Crystal	Symmetry	System	Method	Average B 1s binding energy (core-hole method) [eV]	Span of 1s XPS binding energies over all boron sites [eV]
YWB4	Pbam	element: B	r2SCAN, with a core hole	187.38	0.10